Calculated properties

HISS gives the Ta<sub>3</sub>Nb<sub>4</sub>Mn (110) surface in P4/mmm (9.1 Å film) (remark: doubtful: the cells may be in different spin or electronic states, so their differences needn't come from the stated change) an electronic density of states near the Fermi level (within about 0.2 eV) of 0.779 states/eV per atom.

PET-OMAD-S+D3(BJ) (machine-learned potential) gives neutral Vac<sub>Zn</sub> (next to 2 S and 2 Se) in Zn<sub>4</sub>SSe<sub>2</sub>Te in Amm2 (32-atom cell, from the pure elements) a formation energy E<sub>f</sub> of 2.5 eV.

PET-OMat-S (machine-learned potential) predicts that Mg<sub>2</sub>CdSc<sub>3</sub>Ta<sub>3</sub> in Fmm2 has a Hill shear modulus of 26.63 GPa, a Young's modulus E in the Hill approximation of 71.32 GPa, a highest phonon frequency at q = 0 for the cell used in the calculation of 250.7 cm⁻¹, a mixing enthalpy with respect to I4mm MgScTa and I4mm CdScTa of -13.22 meV per atom, a ν<sub>H</sub> of 0.339 and a longitudinal sound velocity v<sub>l</sub> (polycrystalline) of 3.826 km/s.

vdW-DF-C09 gives the (11-20) surface of CaPdCuZn in R3m (6.4 Å film) (remark: doubtful) an electronic density of states near the Fermi level (within about 0.2 eV) of 0.376 states/eV per atom.

GGA-PBEsol predicts that Cs<sub>2</sub>K<sub>2</sub>HgSb<sub>2</sub> in R-3m has a mean atomic volume of 48 A^3/atom.

HSE06 gives Cl<sub>S</sub> in NbMo<sub>3</sub>SSe<sub>7</sub> in P3m1 (1 in 4) (remark: doubtful: it includes the strain energy of another functional's geometry) a substitutional energy of 1.0 eV.

GGA-PBEsol gives Cd substituting for Al in Y4AlS3 in Cmmm (1 in 4) an electronic density of states near the Fermi level (within about 0.4 eV) of 0.407 states/eV per atom.

SevenNet-l3i5 (machine-learned potential) predicts that Pb<sub>Mg</sub> in MgFe<sub>2</sub> in Fd-3m (1 in 8) has a substitutional energy of 0.7 eV.

r²SCAN predicts that Na<sub>Ca</sub> in Ca<sub>2</sub>Zn<sub>3</sub> in P4/mbm (1 in 12) has an electronic density of states near the Fermi level (within about 0.4 eV) of 0.500 states/eV per atom.

BEEF-vdW predicts that the La<sub>2</sub>Cu<sub>6</sub>P<sub>3</sub> (10-10) surface in P-62m (18.5 Å film) (remark: doubtful: it includes the strain energy of another functional's geometry) has a surface energy γ of 1.0 J/m^2.

r2SCAN+SOC gives neutral Ta<sub>Ti</sub> (site 2 of 3) in Ti<sub>3</sub>Ta<sub>2</sub>NbRu<sub>6</sub> in I4mm (24-atom cell) an electronic density of states near the Fermi level (within about 0.4 eV) of 1.099 states/eV per atom.

vdW-DF3-opt1 gives the In<sub>2</sub>AlP<sub>3</sub> (110) surface in Cmc2<sub>1</sub> (11.9 Å film) a calculated min. direct gap of 1.493 eV.